With ωB97X-D3(BJ), we obtain for the gas-phase ligand exchange NbHCl4 + BH3 → NbH2Cl3 + BH2Cl a reacting Nb-Cl bond length in reactant 1 of 2.25 angstrom, a Mayer's bond order for the reacting niobium-chlorine bond in the first-listed reactant of 1.14, a Hirshfeld charge of Nb in the first reactant of 0.70 e, a B–H bond length (reacting bond, second reactant) of 1.20 angstrom, a Mayer's bond order for the reacting boron-hydrogen bond in the second-listed reactant of 0.98 and a B Hirshfeld charge (reactant 2) of 0.18 e.

Calculations on the entrance-channel complex of the gas-phase Nb(CH3)3Cl2 + CH3OH → Nb(CH3O)(CH3)3Cl + HCl protolysis (singlet) with ωB97X-D3(BJ) yield a Nb-Cl internuclear distance for the bond broken in going from reactants to products of 2.41 angstrom, a Mayer bond order of the Nb–Cl bond broken in the reaction of 0.94, a H-O internuclear distance for the bond broken in going from reactants to products of 0.97 angstrom, a Mayer bond order of the H–O bond broken in the reaction of 0.92, a separation of the niobium and oxygen atoms between which the reaction forms a bond of 2.32 angstrom and a Mayer bond order of the Nb–O bond formed in the reaction of 0.28.

Calculations on the gas-phase ligand-exchange reaction Nb(CH3)3Cl2 + Zn(C2H5)2 → Nb(C2H5)(CH3)3Cl + Zn(C2H5)Cl with ωB97X-D3(BJ) yield a reacting Nb-Cl bond length in reactant 1 of 2.32 angstrom, a Mayer's bond order for the reacting niobium-chlorine bond in the first-listed reactant of 1.15, a Hirshfeld charge of Nb in the first reactant of 0.79 e, a Zn–C bond length (reacting bond, second reactant) of 1.96 angstrom, a Mayer's bond order for the reacting zinc-carbon bond in the second-listed reactant of 0.97 and a Zn Hirshfeld charge (reactant 2) of 0.48 e.